{"compound": "pristine Mo(110)", "system": "surface Mo atom (bonded to 10 Mo, and to C and O of the adsorbate; 0.1 Å above the adsorbate-free surface's top heavy atom) beside intact adsorbed acetic acid, adsorbate coverage of 0.89 per nm²", "method": "r2SCAN on r2SCAN+rVV10 geometries", "net Bader charge of the molybdenum atom in the ground state [e]": 0.29, "Bader atomic charge q(Mo) in the core-hole final state, hole charge counted [e]": -0.17}